4H-SiC, Sn substituting for C, 4H polytype, hexagonal (h) C site, charge +2, no free-carrier scattering, 1e20 defects/cm³, averaged over directions; r²SCAN + T-matrix and Boltzmann transport (remark: this method missed its lab check on dopants that give free carriers; the defect's scattering is probably a little low; rough, as its electronic state depends on the k-points); lattice thermal conductivity at 300 K with defect scattering from force-constant changes only: 137 W/(m·K)
C (Fd-3m), V on C's site, charge +1, V relaxed off the site, no free-carrier scattering; PBEsol (partly with r²SCAN force constants) + T-matrix and Boltzmann transport (remark: the same calculation in r2SCAN missed its lab check on dopants that give free carriers; rough, as it's largely extrapolated to long waves; from a small supercell, whose images affect the defect strongly); phonon thermal conductivity at 300 K and a defect density of 1 × 10²¹ cm⁻³: 192 W/(m·K)
alpha-Al₂O₃ (R-3c), W substituting for Al, charge +3, no free-carrier scattering, 1e20 defects/cm³; HSE06 (partly with r²SCAN force constants) + T-matrix and Boltzmann transport (remark: the same calculation in r2SCAN missed its lab check on dopants that give free carriers; the defect's scattering is probably a little low); lattice thermal conductivity perpendicular to the c axis at 300 K: 22.3 W/(m·K); κL ∥ c at 300 K: 23.2 W/(m·K)
AlN, Au substituting for Al, charge +1, 3 unpaired electrons, no free-carrier scattering, 1e20 defects/cm³; r²SCAN + T-matrix and Boltzmann transport (remark: this method missed its lab check on dopants that give free carriers; the defect's scattering is probably a little low; leaves out scattering by the defect's spin or reorientation); lattice thermal conductivity perpendicular to the c axis at 300 K: 112 W/(m·K); κL ∥ c at 300 K: 121 W/(m·K)
ZnInGaO₄ (R3m), Nb substituting for In, ordered model, charge +2, no free-carrier scattering, averaged over directions; r²SCAN + T-matrix and Boltzmann transport (remark: this method missed its lab check on dopants that give free carriers; the defect's scattering is probably a little low; the change in the bonds probably reaches beyond the atoms calculated; the real, disordered material conducts heat much less well); lattice thermal conductivity κL (300 K, 1e17 defects/cm³): 24.8 W/(m·K); lattice component of the thermal conductivity at 300 K with 1 × 10¹⁸ defects per cm³: 24.7 W/(m·K); lattice thermal conductivity at 300 K for a defect concentration of 1 × 10¹⁹ cm⁻³: 24.0 W/(m·K); κph (T = 300 K, N_def = 1 × 10²⁰ cm⁻³): 20.4 W/(m·K); phonon thermal conductivity at 300 K and a defect density of 1 × 10²¹ cm⁻³: 12.7 W/(m·K)
AlSb, B substituting for Al, neutral, 1e20 defects/cm³; r²SCAN + T-matrix and Boltzmann transport (remark: this method missed its lab check); LTC at 300 K with a 20 nm boundary MFP: 4.75 W/(m·K); LTC at 300 K with a 100 nm boundary MFP: 10.7 W/(m·K); LTC at 300 K with a 1000 nm boundary MFP: 22.0 W/(m·K)
beta-Ga2O3 (C2/m), C on O's site, threefold (two tetrahedral Ga neighbors) O site, charge +4, C relaxed off the site, like an interstitial beside a vacancy, no free-carrier scattering, 1e20 defects/cm³, averaged over directions; r²SCAN + T-matrix and Boltzmann transport (remark: this method missed its lab check on dopants that give free carriers; the defect's scattering is probably a little low; rough, as a distortion around the defect is nearly unstable); LTC at 300 K with a 20 nm boundary MFP: 3.99 W/(m·K); LTC at 300 K with a 100 nm boundary MFP: 5.36 W/(m·K); LTC at 300 K with a 1000 nm boundary MFP: 7.42 W/(m·K)